r2SCAN molecular dynamics gives one impact of a neutral 8 eV He atom on clean W(100) (normal incidence, impact parameters 0.53 Å to top-layer W and 1.73 Å to W at depth 1.5 Å, slab at 0 K, depth measured from the topmost host atom, positive inward) (remark: one trajectory, not a mean) a nearest-neighbor distance d_NN of the projectile at 0.7 fs of 3.51 angstrom, a nearest-neighbor distance d_NN of the projectile at 4 fs of 2.87 angstrom, a nearest-neighbor distance d_NN of the projectile at 7.3 fs of 2.24 angstrom, a nearest-neighbor distance d_NN of the projectile at 10.7 fs of 1.61 angstrom, a nearest-neighbor distance d_NN of the projectile at 13.8 fs of 1.26 angstrom and a nearest-neighbor distance d_NN of the projectile at 16.5 fs of 1.47 angstrom.